Computed values

Sb7O6F3 (R3m) by r2SCAN+rVV10 → mass density 5.08 g/cm^3, E_hull (compound itself excluded from the hull) 182 meV per atom, cohesive energy of the solid 3.79 eV per atom
Pa2Sc6C7 (C2/m) by HSE → calculated energy gap 0.00 eV